DFT results

methylated amorphous SiO<sub>2</sub> with 2.8 × 10¹⁴ Si-CH<sub>3</sub>/cm² and 1.4 × 10¹⁴ OH/cm² (SiOCH model), reaction iPrOH → OiPr* + H* (by O-H scission, opening one of the surface's Si-O bonds; iPrOH = isopropanol), 1.45 nm² cell, gas at 10 Pa
functional: transition-state theory on r2SCAN+rVV10
remark: this method missed its lab check on sticking probabilities; one patch of a glass that a learned potential made; the product can fall back, so it assumes a further step that takes 1 s; the slab may have a lower form; with estimated vibrations
lg(r<sub>net</sub> / s⁻¹) per site, competing pathways excluded, T = 150 °C: -12.9
lg(r<sub>net</sub> / s⁻¹) per site, competing pathways excluded, T = 250 °C: -13.2
lg(r<sub>net</sub> / s⁻¹) per site, competing pathways excluded, T = 350 °C: -13.4
lg(r<sub>net</sub> / s⁻¹) per site, competing pathways excluded, T = 450 °C: -13.5